DFT results

zinc blende GaAs (space group F-43m), substitutional Cl on the As site, neutral charge state, relaxed off-site Cl configuration | HSE06 hybrid DFT | distance from Cl to Ga (the 2 nearest Ga among the neighbors of Cl and of its starting site) 2.41 Å | distance from Cl to Ga (the 3rd to 4th nearest Ga among the neighbors of Cl and of its starting site) 2.96 Å